Relaxed structures from a DFT study of these cases:
- an N vacancy with added H near the interface of Al2O3 on GaN(0001)
- an N vacancy near the interface of Al2O3 on GaN(0001)

They can include metastable forms and reference structures, such as a clean host or a free molecule. Learned potentials proposed many of the starting structures, and made any amorphous part.

A periodic cell (Al52Ga75H5N74O79, charge +1, net moment 1 μB), relaxed in r2SCAN:
285
Lattice="11.4785 0 0 -0.4415 11.47 0 -0.3313 -0.3754 23.6772" pbc="T T T"
N 7.864 5.495 0.037
N 0.795 10.086 0.036
N 8.744 2.457 0.11
N 2.527 4.003 0.079
N 10.956 4.783 0.13
N 6.967 8.552 0.148
N 6.544 0.173 0.228
N 0.339 1.686 0.19
N 4.751 6.262 0.169
N 3.908 9.364 0.189
N 1.688 7.06 0.252
N 10.048 7.83 0.291
N 9.158 10.887 0.284
Ga 5.163 1.482 0.668
Ga 2.161 2.192 0.699
Ga 7.358 3.735 0.67
Ga 4.315 4.464 0.744
Ga 2.547 10.627 0.737
Ga 8.305 0.732 0.847
Ga 10.478 3.005 0.768
Ga 1.228 5.241 0.799
Ga 9.578 6.002 0.801
Ga 6.561 6.749 0.764
Ga 3.486 7.572 0.814
Ga 0.345 8.355 0.828
Ga 5.676 9.829 0.816
Ga 10.969 11.336 0.794
Ga 8.688 9.082 0.881
N 5.192 1.441 2.662
N 2.118 2.202 2.673
N 10.511 2.971 2.723
N 7.404 3.727 2.674
N 4.314 4.485 2.709
N 1.236 5.263 2.745
N 6.544 6.787 2.726
N 2.546 10.626 2.704
N 10.961 11.375 2.739
N 8.298 0.692 2.777
N 9.622 6.013 2.754
N 3.448 7.564 2.756
N 0.362 8.33 2.768
N 8.734 9.091 2.807
N 5.662 9.858 2.755
Ga 3.439 0.938 3.337
Ga 5.649 3.213 3.326
Ga 4.778 6.267 3.336
Ga 3.881 9.367 3.349
Ga 6.518 0.188 3.358
Ga 0.362 1.696 3.357
Ga 8.735 2.484 3.366
Ga 2.557 3.974 3.351
Ga 10.95 4.747 3.38
Ga 7.85 5.495 3.353
Ga 1.682 7.044 3.382
Ga 10.066 7.801 3.381
Ga 6.966 8.568 3.394
Ga 0.803 10.114 3.392
Ga 9.188 10.884 3.394
N 6.532 0.187 5.311
N 3.432 0.938 5.303
N 0.359 1.689 5.323
N 8.753 2.469 5.327
N 5.653 3.221 5.292
N 2.551 3.981 5.319
N 10.956 4.744 5.343
N 7.865 5.509 5.309
N 4.786 6.278 5.292
N 1.684 7.042 5.344
N 10.075 7.802 5.339
N 6.982 8.586 5.341
N 3.885 9.374 5.303
N 0.795 10.104 5.343
N 9.199 10.879 5.347
Ga 5.196 1.445 5.941
Ga 7.416 3.732 5.946
Ga 4.327 4.495 5.914
Ga 6.553 6.792 5.933
Ga 3.478 7.576 5.881
Ga 5.656 9.876 5.941
Ga -0.076 -0.088 5.993
Ga 8.302 0.68 5.956
Ga 2.114 2.2 5.974
Ga 10.519 2.957 5.976
Ga 1.237 5.253 5.962
Ga 9.623 6.017 5.959
Ga 0.352 8.323 5.961
Ga 8.759 9.089 5.967
Ga 2.554 10.632 5.962
N 3.508 7.595 7.827
N 8.31 0.665 7.913
N 5.18 1.447 7.893
N 2.103 2.21 7.945
N 10.533 2.948 7.945
N 7.42 3.732 7.902
N 4.316 4.511 7.866
N 9.621 6.012 7.916
N 6.571 6.812 7.883
N 0.369 8.297 7.944
N 8.789 9.082 7.924
N 5.662 9.891 7.892
N 2.538 10.628 7.921
N -0.054 -0.11 7.959
N 1.231 5.273 7.971
Ga 1.763 7.072 8.38
Ga 6.527 0.21 8.548
Ga 8.746 2.447 8.538
Ga 5.637 3.229 8.498
Ga 7.855 5.517 8.548
Ga 4.805 6.292 8.451
Ga 6.996 8.617 8.501
Ga 3.896 9.387 8.501
Ga 3.428 0.934 8.579
Ga 0.358 1.66 8.63
Ga 2.577 3.987 8.553
Ga 10.908 4.742 8.58
Ga 10.078 7.772 8.582
Ga 0.806 10.065 8.619
Ga 9.207 10.873 8.575
H 2.185 7.234 10.118
N 5.606 3.255 10.427
N 4.812 6.309 10.381
N 6.986 8.668 10.439
N 3.881 9.423 10.448
N 6.491 0.266 10.5
N 3.381 0.931 10.538
N 8.728 2.44 10.478
N 2.559 4.041 10.522
N 7.805 5.515 10.514
N 10.041 7.724 10.542
N 9.225 10.876 10.524
N 0.346 1.609 10.632
N 10.825 4.708 10.559
N 0.815 9.926 10.597
Ga 7.375 3.703 11.046
Ga 3.654 7.651 11.031
Ga 4.364 4.563 11.074
Ga 1.119 5.21 11.078
Ga 6.541 6.864 11.065
Ga 8.756 9.114 11.099
Ga 5.66 9.952 11.066
Ga 8.283 0.664 11.181
Ga 5.134 1.522 11.172
Ga 2.111 2.224 11.213
Ga 10.457 2.883 11.16
Ga 2.534 10.61 11.215
Ga 9.505 5.99 11.292
Ga -0.508 11.242 11.307
Ga 0.222 8.218 11.375
H 8.318 0.587 12.713
O 6.57 7.398 12.823
O 3.83 7.502 12.843
O 4.764 1.941 12.944
O 7.298 3.36 12.868
O 4.761 4.786 12.907
O 1.093 4.99 12.893
O 9.076 8.95 12.922
O 5.309 10 12.871
O 1.82 2.431 13.047
O 10.375 2.981 13.09
O 9.02 6.126 13.143
O -0.252 10.674 13.092
O 2.541 10.826 13.086
O 0.208 7.833 13.236
Al 5.589 3.309 13.748
Al 8.129 7.671 13.674
Al 0.487 3.544 13.825
Al 5.286 8.396 13.812
Al 8.698 2.898 13.896
Al 4.006 6.069 13.904
Al 4.141 10.907 13.95
Al 0.822 6.345 13.995
Al 10.544 9.203 14.125
Al 1.119 11.134 14.312
Al 2.846 2.388 14.52
O 8.634 1.325 14.751
O 2.428 6.198 14.771
O 6.952 8.629 14.85
O -0.314 5.207 14.855
Al 9.321 5.732 14.934
O 5.526 0.473 15.014
O 4.112 3.598 14.989
O 5.07 6.879 15.023
O 4.23 9.422 14.968
O 9.626 7.629 15.11
O 3.042 0.724 15.204
O 0.396 0.786 15.16
O 6.641 2.975 15.221
O 8.953 4.015 15.188
O 0.687 9.631 15.247
O 9.418 10.25 15.226
Al 10.125 0.507 15.377
O 1.367 3.123 15.367
Al 7.011 1.173 15.6
O 7.505 5.943 15.643
Al 7.937 9.644 15.957
Al 6.483 7.32 16.122
Al 7.441 4.22 16.294
Al 4.492 0.84 16.509
Al 2.41 6.499 16.521
Al 0.618 1.971 16.643
O 7.238 11.1 16.569
Al 4.325 3.962 16.725
Al -0.18 5.075 16.662
Al 4.055 9.163 16.664
O 10.314 1.449 16.843
O 2.574 8.223 16.845
O 0.723 6.523 16.873
Al 0.959 9.095 16.903
O 9.703 5.831 16.962
Al 9.597 7.616 17.045
O 7.943 8.269 17.085
O 6.135 1.448 17.213
O 3.796 2.365 17.275
O 5.306 8.044 17.34
O 5.904 4.527 17.363
O 3.211 5.213 17.413
O 10.745 8.911 17.442
O -0.008 3.556 17.509
O 3.969 10.754 17.462
O 8.489 3.822 17.774
Al 9.545 2.461 18.034
Al 7.131 0.377 18.091
O 1.498 1.383 18.114
O 1.544 9.853 18.479
Al 9.043 5.361 18.705
O 8.482 1.193 18.767
Al 3.296 2.321 18.974
O 9.681 7.225 19.006
Al 5.063 7.676 19.063
Al 10.259 9.312 19.13
Al 1.524 -0.022 19.212
Al 5.881 4.638 19.198
O 5.894 10.798 19.257
O -0.639 11.024 19.321
Al 0.302 3.472 19.39
O 2.128 3.674 19.351
O 10.702 4.967 19.431
Al 2.918 5.32 19.38
O 4.637 6.01 19.418
O 1.663 6.641 19.448
O 3.738 8.812 19.422
O 8.668 10.127 19.352
Al 4.082 10.652 19.367
O 10.554 2.202 19.504
O 3.387 0.604 19.6
Al 9.853 0.505 19.685
O 4.802 3.268 19.666
O 7.521 5.208 19.706
Al 1.935 8.445 19.654
Al -0.206 6.668 19.819
O 6.491 8.096 19.932
Al 7.102 9.691 19.868
O 0.106 8.5 20.08
O 1.576 -0.282 21.142
O 6.729 2.085 21.342
O 0.529 3.627 21.311
O 3.036 5.139 21.303
O 3.971 10.62 21.326
O 9.318 0.629 21.416
O 5.798 4.769 21.532
O 2.034 8.645 21.473
O 3.4 2.287 21.551
Al 5.236 2.937 21.554
O 8.96 3.858 21.579
O 10.776 6.313 21.557
O 7.235 9.757 21.637
Al 3.161 0.458 21.678
Al 7.596 5.128 21.65
O 8.016 6.918 21.724
O 4.826 7.64 21.743
O 10.02 9.261 21.738
Al 0.471 9.59 21.767
Al 8.345 2.132 21.898
Al 2.229 3.642 21.866
Al 10.603 4.517 21.927
Al 6.628 8.067 21.885
Al 4.473 5.895 21.983
Al 3.66 9.001 22.011
Al 9.624 7.523 22.142
Al 8.759 10.476 22.143
H -0.014 1.29 22.846
H 6.25 -0.228 22.883
H 1.354 6.711 22.909
N 5.263 2.863 23.648
N 3.094 0.511 23.651

A periodic cell (Al52Ga75H5N74O79, charge +1, net moment 1 μB), relaxed in r2SCAN:
285
Lattice="11.4785 0 0 -0.4415 11.47 0 -0.3313 -0.3754 23.6772" pbc="T T T"
N 7.865 5.494 0.038
N 0.795 10.085 0.036
N 8.745 2.457 0.111
N 2.527 4.003 0.078
N 10.957 4.783 0.13
N 6.968 8.552 0.147
N 6.545 0.173 0.227
N 0.34 1.685 0.191
N 4.752 6.262 0.17
N 3.908 9.364 0.188
N 1.688 7.06 0.252
N 10.048 7.829 0.291
N 9.158 10.886 0.284
Ga 5.164 1.481 0.667
Ga 2.162 2.192 0.699
Ga 7.359 3.735 0.67
Ga 4.315 4.464 0.745
Ga 2.547 10.627 0.737
Ga 8.306 0.731 0.848
Ga 10.479 3.005 0.77
Ga 1.229 5.241 0.799
Ga 9.579 6.001 0.802
Ga 6.562 6.748 0.764
Ga 3.486 7.572 0.814
Ga 0.346 8.355 0.829
Ga 5.677 9.828 0.816
Ga 10.969 11.335 0.794
Ga 8.689 9.082 0.882
N 5.194 1.44 2.661
N 2.12 2.202 2.673
N 10.513 2.971 2.724
N 7.406 3.727 2.673
N 4.316 4.485 2.709
N 1.238 5.263 2.745
N 6.546 6.786 2.725
N 2.547 10.625 2.704
N 10.963 11.374 2.74
N 8.3 0.692 2.777
N 9.624 6.013 2.755
N 3.449 7.563 2.755
N 0.364 8.329 2.768
N 8.736 9.09 2.807
N 5.664 9.857 2.754
Ga 3.441 0.938 3.336
Ga 5.651 3.212 3.325
Ga 4.78 6.266 3.336
Ga 3.883 9.366 3.349
Ga 6.52 0.187 3.358
Ga 0.364 1.695 3.358
Ga 8.737 2.484 3.366
Ga 2.558 3.974 3.353
Ga 10.953 4.747 3.383
Ga 7.852 5.495 3.353
Ga 1.684 7.043 3.382
Ga 10.069 7.801 3.385
Ga 6.969 8.568 3.394
Ga 0.805 10.112 3.395
Ga 9.19 10.883 3.394
N 6.535 0.186 5.31
N 3.434 0.938 5.302
N 0.361 1.687 5.323
N 8.756 2.468 5.327
N 5.657 3.22 5.291
N 2.551 3.981 5.321
N 10.96 4.745 5.347
N 7.869 5.509 5.309
N 4.788 6.277 5.291
N 1.687 7.041 5.343
N 10.081 7.802 5.343
N 6.986 8.586 5.341
N 3.888 9.373 5.302
N 0.797 10.1 5.346
N 9.201 10.877 5.348
Ga 5.199 1.444 5.939
Ga 7.419 3.732 5.945
Ga 4.33 4.494 5.912
Ga 6.556 6.791 5.932
Ga 3.478 7.574 5.881
Ga 5.658 9.874 5.939
Ga -0.073 -0.09 5.993
Ga 8.305 0.679 5.955
Ga 2.116 2.2 5.973
Ga 10.522 2.956 5.976
Ga 1.241 5.258 5.971
Ga 9.626 6.018 5.962
Ga 0.36 8.317 5.972
Ga 8.764 9.088 5.969
Ga 2.557 10.63 5.961
N 3.522 7.596 7.827
N 8.313 0.665 7.912
N 5.183 1.445 7.891
N 2.106 2.207 7.944
N 10.535 2.947 7.944
N 7.424 3.732 7.901
N 4.321 4.507 7.863
N 9.625 6.014 7.92
N 6.577 6.81 7.881
N 8.794 9.081 7.926
N 5.666 9.89 7.889
N 2.54 10.627 7.919
N -0.051 -0.111 7.96
N 1.236 5.276 7.981
N 0.381 8.29 7.956
Ga 4.812 6.288 8.448
Ga 1.791 7.075 8.445
Ga 6.53 0.208 8.545
Ga 8.748 2.446 8.536
Ga 5.642 3.227 8.495
Ga 2.583 3.985 8.545
Ga 7.859 5.517 8.549
Ga 6.998 8.615 8.499
Ga 3.9 9.388 8.499
Ga 3.431 0.932 8.576
Ga 0.361 1.66 8.628
Ga 10.911 4.742 8.575
Ga 10.085 7.774 8.588
Ga 0.81 10.062 8.618
Ga 9.209 10.873 8.575
N 5.611 3.249 10.424
N 4.818 6.301 10.375
N 6.983 8.666 10.437
N 3.877 9.418 10.443
N 6.491 0.259 10.496
N 3.386 0.925 10.536
N 8.726 2.439 10.476
N 2.573 4.02 10.519
N 7.809 5.517 10.515
N 9.222 10.877 10.525
N 0.346 1.616 10.633
N 10.828 4.707 10.557
N 10.039 7.734 10.551
N 0.811 9.945 10.599
Ga 7.376 3.704 11.046
H 1.162 6.827 11.034
Ga 3.599 7.625 10.988
Ga 4.375 4.56 11.07
Ga 1.125 5.123 11.075
Ga 6.536 6.866 11.066
Ga 8.746 9.116 11.099
Ga 5.654 9.944 11.062
Ga 8.279 0.664 11.18
Ga 5.141 1.516 11.168
Ga 2.118 2.206 11.217
Ga 10.45 2.883 11.158
Ga 2.54 10.606 11.215
Ga 9.506 5.996 11.294
Ga -0.514 11.257 11.308
Ga 0.185 8.287 11.399
H 8.317 0.593 12.712
O 6.574 7.399 12.823
O 3.841 7.502 12.816
O 4.772 1.93 12.939
O 7.295 3.361 12.867
O 4.753 4.779 12.907
O 1.082 4.998 12.891
O 9.075 8.954 12.923
O 5.312 10.006 12.868
O 1.818 2.44 13.047
O 10.37 2.986 13.089
O 9.022 6.129 13.145
O -0.253 10.67 13.09
O 2.539 10.829 13.086
O 0.199 7.842 13.239
Al 5.584 3.303 13.747
Al 8.129 7.674 13.675
Al 0.479 3.552 13.828
Al 5.281 8.397 13.8
Al 8.693 2.9 13.897
Al 4.005 6.08 13.887
Al 4.143 10.911 13.944
Al 0.814 6.353 13.997
Al 10.539 9.203 14.135
Al 1.117 11.134 14.315
Al 2.834 2.389 14.528
O 8.63 1.325 14.751
O 2.427 6.204 14.759
O 6.95 8.631 14.848
O -0.316 5.207 14.854
Al 9.318 5.733 14.937
O 5.519 0.475 15.017
O 4.109 3.585 14.99
O 5.066 6.881 15.016
O 4.228 9.424 14.961
O 9.624 7.632 15.112
O 3.032 0.726 15.208
O 0.39 0.788 15.157
O 6.64 2.975 15.219
O 8.951 4.016 15.189
O 0.682 9.632 15.25
O 9.414 10.252 15.23
Al 10.12 0.51 15.378
O 1.359 3.127 15.368
Al 7.007 1.174 15.601
O 7.503 5.944 15.643
Al 7.931 9.646 15.958
Al 6.477 7.321 16.117
Al 7.438 4.221 16.293
Al 4.486 0.841 16.51
Al 2.414 6.502 16.51
Al 0.612 1.972 16.644
O 7.233 11.101 16.569
Al 4.321 3.96 16.723
Al -0.179 5.079 16.661
Al 4.054 9.165 16.657
O 10.31 1.452 16.843
O 2.575 8.224 16.841
O 0.725 6.53 16.857
Al 0.957 9.09 16.903
O 9.704 5.833 16.962
Al 9.592 7.618 17.047
O 7.938 8.271 17.085
O 6.131 1.451 17.214
O 3.792 2.366 17.279
O 5.302 8.045 17.335
O 5.901 4.526 17.361
O 3.208 5.214 17.407
O 10.743 8.91 17.444
O -0.007 3.56 17.509
O 3.966 10.754 17.46
O 8.487 3.824 17.774
Al 9.539 2.462 18.036
Al 7.127 0.379 18.092
O 1.491 1.382 18.113
O 1.542 9.852 18.478
Al 9.042 5.362 18.705
O 8.479 1.193 18.768
Al 3.301 2.323 18.98
O 9.678 7.225 19.006
Al 5.061 7.677 19.059
Al 10.258 9.313 19.132
Al 1.522 -0.022 19.21
Al 5.88 4.638 19.195
O 5.891 10.798 19.257
O -0.641 11.024 19.323
Al 0.302 3.472 19.388
O 2.129 3.675 19.35
O 10.701 4.968 19.43
Al 2.915 5.322 19.377
O 4.635 6.01 19.413
O 1.659 6.642 19.443
O 3.736 8.811 19.422
O 8.666 10.128 19.351
Al 4.079 10.651 19.365
O 10.551 2.203 19.503
O 3.385 0.604 19.598
Al 9.851 0.506 19.685
O 4.805 3.268 19.667
O 7.52 5.208 19.706
Al 1.933 8.444 19.654
Al -0.209 6.669 19.82
O 6.489 8.095 19.93
Al 7.1 9.69 19.867
O 0.104 8.5 20.081
O 1.576 -0.283 21.141
O 6.73 2.085 21.343
O 0.529 3.628 21.309
O 3.035 5.141 21.302
O 3.969 10.619 21.324
O 9.317 0.629 21.417
O 3.4 2.287 21.548
O 5.797 4.77 21.533
O 2.033 8.643 21.473
Al 5.238 2.938 21.556
O 8.96 3.858 21.579
Al 7.596 5.129 21.65
O 10.775 6.312 21.558
O 7.234 9.757 21.636
Al 3.16 0.457 21.677
O 8.016 6.918 21.723
O 4.825 7.64 21.742
O 10.018 9.26 21.737
Al 0.47 9.59 21.767
Al 8.345 2.133 21.899
Al 2.229 3.643 21.864
Al 10.603 4.516 21.928
Al 6.627 8.066 21.884
Al 4.472 5.895 21.984
Al 3.659 9 22.01
Al 9.623 7.523 22.142
Al 8.758 10.476 22.142
H -0.014 1.289 22.847
H 6.252 -0.228 22.883
H 1.355 6.711 22.909
N 5.263 2.862 23.648
N 3.095 0.511 23.65

A periodic cell (Al52Ga75H5N74O79), relaxed in r2SCAN:
285
Lattice="11.4785 0 0 -0.4415 11.47 0 -0.3313 -0.3754 23.6772" pbc="T T T"
N 7.85 5.489 0.033
N 0.788 10.079 0.035
N 8.728 2.446 0.105
N 2.518 3.998 0.073
N 10.943 4.776 0.116
N 6.527 0.162 0.231
N 0.326 1.675 0.182
N 4.739 6.257 0.162
N 1.674 7.053 0.247
N 6.954 8.547 0.152
N 3.896 9.356 0.188
N 10.035 7.826 0.295
N 9.147 10.881 0.287
Ga 5.149 1.476 0.67
Ga 2.147 2.185 0.694
Ga 7.344 3.729 0.669
Ga 4.304 4.461 0.746
Ga 2.536 10.617 0.747
Ga 8.288 0.722 0.849
Ga 10.464 2.996 0.759
Ga 1.214 5.233 0.794
Ga 9.564 5.995 0.798
Ga 6.544 6.742 0.77
Ga 3.47 7.563 0.816
Ga 0.333 8.349 0.833
Ga 5.657 9.818 0.831
Ga 10.959 11.326 0.799
Ga 8.674 9.075 0.889
N 5.167 1.432 2.659
N 2.095 2.186 2.662
N 10.483 2.952 2.708
N 7.377 3.717 2.667
N 4.292 4.483 2.705
N 1.209 5.25 2.734
N 9.588 6.005 2.746
N 6.506 6.777 2.728
N 2.523 10.606 2.711
N 10.941 11.357 2.739
N 8.27 0.678 2.774
N 3.417 7.551 2.751
N 0.336 8.318 2.766
N 8.704 9.079 2.811
N 5.627 9.842 2.766
Ga 3.414 0.921 3.34
Ga 5.62 3.206 3.329
Ga 2.534 3.96 3.344
Ga 6.489 0.174 3.365
Ga 0.337 1.681 3.353
Ga 8.706 2.472 3.363
Ga 10.917 4.732 3.365
Ga 7.814 5.488 3.355
Ga 4.738 6.265 3.363
Ga 1.654 7.031 3.389
Ga 10.042 7.79 3.39
Ga 6.935 8.554 3.405
Ga 3.848 9.339 3.382
Ga 0.779 10.094 3.41
Ga 9.164 10.873 3.396
N 6.494 0.166 5.313
N 3.402 0.914 5.3
N 0.324 1.666 5.31
N 8.709 2.453 5.318
N 5.615 3.214 5.289
N 2.523 3.958 5.295
N 10.9 4.72 5.309
N 7.805 5.504 5.305
N 4.719 6.285 5.319
N 1.632 7.018 5.332
N 10.039 7.789 5.343
N 6.936 8.569 5.345
N 3.836 9.329 5.337
N 9.165 10.867 5.343
N 0.762 10.075 5.355
Ga 5.163 1.436 5.941
Ga 7.378 3.722 5.947
Ga 4.286 4.492 5.927
Ga 1.188 5.224 5.94
Ga 9.573 5.996 5.94
Ga 8.266 0.664 5.957
Ga 2.08 2.184 5.961
Ga 10.482 2.936 5.964
Ga 6.489 6.781 5.961
Ga 3.379 7.544 5.987
Ga 0.326 8.287 6.006
Ga 8.714 9.078 5.96
Ga 5.607 9.854 5.956
Ga 2.52 10.61 5.983
Ga 10.932 11.359 5.999
N 8.272 0.648 7.91
N 5.154 1.448 7.887
N 2.07 2.179 7.919
N 10.483 2.907 7.921
N 7.381 3.724 7.897
N 4.28 4.518 7.872
N 1.154 5.174 7.868
N 9.552 5.987 7.885
N 6.482 6.806 7.912
N 8.722 9.081 7.906
N 5.603 9.872 7.899
N 2.508 10.615 7.933
N 3.329 7.552 7.951
N 0.314 8.259 7.975
N -0.525 11.332 7.96
Ga 6.488 0.198 8.546
Ga 8.705 2.434 8.531
Ga 5.598 3.238 8.499
Ga 2.533 3.965 8.517
Ga 10.854 4.709 8.539
Ga 4.699 6.314 8.528
Ga 10.003 7.757 8.516
Ga 6.942 8.609 8.516
Ga 3.838 9.347 8.544
Ga 3.402 0.93 8.56
Ga 0.328 1.64 8.617
Ga 7.792 5.515 8.555
Ga 0.781 10.027 8.639
Ga 9.176 10.859 8.574
Ga 1.573 6.916 8.679
N 5.596 3.301 10.425
N 6.496 0.3 10.495
N 3.399 1.016 10.515
N 8.723 2.462 10.468
N 2.554 4.034 10.475
N 10.82 4.73 10.511
N 7.75 5.537 10.521
N 4.685 6.399 10.463
N 9.873 7.694 10.463
N 6.965 8.677 10.452
N 3.913 9.477 10.469
N 9.222 10.881 10.527
N 0.336 1.625 10.617
N 0.854 10.021 10.615
Ga 1.179 5.402 10.822
H 10.8 7.979 10.767
Ga 7.364 3.719 11.042
Ga 10.469 2.928 11.118
Ga 4.324 4.599 11.07
Ga 6.47 6.888 11.1
Ga 8.724 9.133 11.112
Ga 5.669 9.978 11.057
Ga 8.29 0.691 11.171
Ga 5.148 1.569 11.158
Ga 2.091 2.285 11.17
Ga 2.606 10.734 11.168
Ga 9.486 5.952 11.271
Ga 3.505 7.751 11.255
Ga -0.495 11.249 11.3
Ga 1.273 8.461 11.797
H 8.341 0.617 12.703
O 1.063 5.123 12.714
O 4.804 1.94 12.944
O 7.328 3.362 12.869
O 4.815 4.786 12.907
O 6.688 7.396 12.858
O 9.133 8.976 12.921
O 5.431 10.033 12.886
O 1.855 2.52 13.016
O 4.105 7.542 12.977
O 10.406 3.017 13.057
O 9.091 6.115 13.141
O -0.185 10.71 13.103
O 2.608 10.836 13.09
O 0.253 7.887 13.287
Al 5.623 3.31 13.739
Al 0.523 3.648 13.728
Al 8.237 7.67 13.685
Al 5.433 8.425 13.843
Al 8.748 2.904 13.869
Al 4.14 6.075 13.946
Al 0.881 6.361 13.948
Al 4.232 10.898 13.924
Al 10.599 9.248 14.091
Al 1.175 11.186 14.335
Al 2.852 2.445 14.505
O 8.661 1.335 14.746
O 2.498 6.184 14.708
O -0.249 5.208 14.799
Al 9.379 5.715 14.927
O 7.024 8.622 14.882
O 5.537 0.5 15.016
O 4.142 3.616 14.99
O 4.344 9.443 14.984
O 9.659 7.622 15.103
O 0.426 0.824 15.159
O 3.035 0.79 15.214
O 6.66 2.989 15.229
O 8.992 4.006 15.179
O 5.141 6.816 15.161
O 9.473 10.268 15.234
O 1.369 3.189 15.325
O 0.754 9.677 15.258
Al 10.161 0.534 15.369
Al 7.035 1.189 15.594
O 7.589 5.946 15.698
Al 7.999 9.653 15.971
Al 6.556 7.32 16.175
Al 7.478 4.222 16.292
Al 4.502 0.864 16.497
Al 2.502 6.516 16.456
Al 0.65 2.011 16.619
Al -0.073 5.078 16.608
O 7.262 11.1 16.563
Al 4.365 3.977 16.721
Al 4.127 9.184 16.668
O 10.342 1.487 16.831
O 0.804 6.556 16.777
O 2.651 8.234 16.824
Al 1.014 9.071 16.885
O 9.808 5.814 16.951
Al 9.653 7.595 17.02
O 8.014 8.281 17.107
O 6.16 1.455 17.211
O 3.825 2.386 17.279
O 5.94 4.526 17.377
O 3.236 5.222 17.402
O 5.38 8.097 17.381
O 10.797 8.887 17.431
O 0.068 3.589 17.512
O 3.988 10.777 17.462
O 8.524 3.828 17.771
Al 9.549 2.452 18.036
Al 7.143 0.369 18.083
O 1.524 1.394 18.1
O 1.568 9.843 18.473
Al 9.082 5.357 18.694
O 8.499 1.18 18.762
Al 3.309 2.325 18.968
O 9.707 7.207 18.994
Al 5.078 7.685 19.078
Al 10.283 9.311 19.102
Al 1.542 -0.022 19.188
Al 5.899 4.64 19.205
O 5.911 10.793 19.258
O -0.623 11.027 19.285
Al 0.323 3.473 19.382
O 2.147 3.679 19.355
Al 2.927 5.327 19.362
O 4.648 6.015 19.414
O 1.661 6.644 19.433
O 3.748 8.815 19.431
O 8.691 10.118 19.358
Al 4.094 10.657 19.366
O 10.572 2.2 19.492
O 10.712 4.955 19.468
O 3.395 0.605 19.598
Al 9.872 0.5 19.683
O 4.815 3.269 19.67
O 7.546 5.208 19.703
Al 1.943 8.447 19.654
Al -0.199 6.667 19.832
Al 7.121 9.685 19.87
O 6.507 8.092 19.95
O 0.109 8.505 20.082
O 1.577 -0.288 21.129
O 6.728 2.076 21.335
O 0.537 3.617 21.309
O 3.038 5.143 21.296
O 3.973 10.621 21.327
O 9.329 0.627 21.412
O 3.401 2.283 21.548
O 5.803 4.771 21.52
O 2.036 8.641 21.472
Al 5.237 2.933 21.551
O 8.957 3.848 21.577
Al 7.601 5.129 21.648
O 10.783 6.319 21.566
O 7.24 9.76 21.64
Al 3.157 0.454 21.677
O 8.02 6.918 21.73
O 4.826 7.64 21.741
O 10.023 9.261 21.746
Al 0.472 9.587 21.766
Al 8.341 2.126 21.897
Al 2.234 3.643 21.861
Al 10.604 4.511 21.909
Al 6.63 8.068 21.893
Al 4.473 5.894 21.98
Al 3.66 9 22.012
Al 9.625 7.525 22.149
Al 8.763 10.476 22.147
H -0.026 1.275 22.838
H 6.231 -0.246 22.887
H 1.339 6.707 22.905
N 3.082 0.501 23.648
N 5.252 2.857 23.641
